DFT results

Q: What does r2SCAN give for SnMg2SrGe [I4mm]?
A: The shear modulus is 28.6 GPa, the Young's modulus is 71.1 GPa, the Poisson ratio is 0.24, the density is 4.23 g/cm³, the hydrostatic bulk modulus is 46.2 GPa and the universal anisotropy index is 0.22.

Task: estimate the r2SCAN result for RhZr [Cmcm].
Answer: shear modulus 55.3 GPa, Young's modulus 150 GPa, Poisson ratio 0.36, density 8.92 g/cm³, hydrostatic bulk modulus 173 GPa and universal anisotropy index 0.66

Task: estimate the r2SCAN+rVV10 result for NiSrSb [C2/m].
Answer: shear modulus 22.0 GPa, Young's modulus 57.7 GPa, Poisson ratio 0.31, density 5.92 g/cm³, hydrostatic bulk modulus 49.3 GPa and universal anisotropy index 1.6

Q: What does r2SCAN give for InZnHf6 [P4/mmm]?
A: The shear modulus is 61.0 GPa, the Young's modulus is 154 GPa, the Poisson ratio is 0.27, the density is 12.6 g/cm³, the hydrostatic bulk modulus is 110 GPa and the universal anisotropy index is 0.25.

Task: estimate the r2SCAN result for AlCu2BSe4 [I-4].
Answer: shear modulus 40.1 GPa, Young's modulus 104 GPa, Poisson ratio 0.29, density 5.20 g/cm³, hydrostatic bulk modulus 83.0 GPa and universal anisotropy index 0.60

Q: What does r2SCAN give for In6HfSc [P4/mmm]?
A: The shear modulus is 22.3 GPa, the Young's modulus is 60.8 GPa, the Poisson ratio is 0.36, the density is 8.46 g/cm³, the hydrostatic bulk modulus is 73.3 GPa and the universal anisotropy index is 0.12.

Q: What does r2SCAN give for SnCa2Ge [Amm2]?
A: The shear modulus is 31.4 GPa, the Young's modulus is 76.9 GPa, the Poisson ratio is 0.22, the density is 4.10 g/cm³, the hydrostatic bulk modulus is 46.2 GPa and the universal anisotropy index is 0.16.

Task: estimate the r2SCAN result for Zn7Ni5La [Imm2].
Answer: shear modulus 44.4 GPa, Young's modulus 119 GPa, Poisson ratio 0.34, density 8.19 g/cm³, hydrostatic bulk modulus 124 GPa and universal anisotropy index 1.6

Task: estimate the r2SCAN result for Al4AuIrSr2 [Amm2].
Answer: shear modulus 37.2 GPa, Young's modulus 92.7 GPa, Poisson ratio 0.24, density 6.16 g/cm³, hydrostatic bulk modulus 58.0 GPa and universal anisotropy index 0.82

Task: estimate the r2SCAN result for Mg4Sc5 [I4/mmm].
Answer: shear modulus 28.1 GPa, Young's modulus 70.4 GPa, Poisson ratio 0.25, density 2.48 g/cm³, hydrostatic bulk modulus 47.8 GPa and universal anisotropy index 2.8

Q: What does r2SCAN give for OsPr3 [Pnma]?
A: The shear modulus is 18.4 GPa, the Young's modulus is 49.0 GPa, the Poisson ratio is 0.33, the density is 8.36 g/cm³, the hydrostatic bulk modulus is 48.3 GPa and the universal anisotropy index is 0.70.

Task: estimate the r2SCAN result for CuSF [P-1].
Answer: shear modulus 27.1 GPa, Young's modulus 71.9 GPa, Poisson ratio 0.33, density 4.49 g/cm³, hydrostatic bulk modulus 67.3 GPa and universal anisotropy index 0.99

Q: What does r2SCAN give for PbBa3O4 [C2/m]?
A: The shear modulus is 25.9 GPa, the Young's modulus is 67.6 GPa, the Poisson ratio is 0.31, the density is 6.81 g/cm³, the hydrostatic bulk modulus is 56.9 GPa and the universal anisotropy index is 0.13.

Task: estimate the r2SCAN result for YAg5Zn2 [Immm].
Answer: shear modulus 21.7 GPa, Young's modulus 60.2 GPa, Poisson ratio 0.38, density 8.42 g/cm³, hydrostatic bulk modulus 83.5 GPa and universal anisotropy index 4.1

Task: estimate the r2SCAN result for PdLa3Si3 [C2/m].
Answer: shear modulus 39.4 GPa, Young's modulus 100 GPa, Poisson ratio 0.28, density 5.89 g/cm³, hydrostatic bulk modulus 73.7 GPa and universal anisotropy index 0.19

Q: What does r2SCAN give for Au4Ca3Si2 [C2/m]?
A: The shear modulus is 29.5 GPa, the Young's modulus is 77.4 GPa, the Poisson ratio is 0.31, the density is 8.02 g/cm³, the hydrostatic bulk modulus is 57.5 GPa and the universal anisotropy index is 0.83.